Computed values

Task: estimate the TASK on r2SCAN geometries result for α-Ga2O3 (R-3c) with Nb on 3.12% of the Ga sites (1.3×10²¹ cm⁻³) (periodic array of neutral dopants, at the undoped r2SCAN lattice, no spin-orbit coupling) (remark: not checked against measurements).
Answer: mean energy of the majority-spin Nb d level in the conduction band (above the valence band edge) 5.40 eV, bottom of the majority-spin Nb d level in the conduction band (above the valence band edge) 5.37 eV, top of the majority-spin Nb d level in the conduction band (above the valence band edge) 5.44 eV, filling of the majority-spin Nb d level in the conduction band 0.0 % and share on Nb of the majority-spin Nb d level in the conduction band 78 %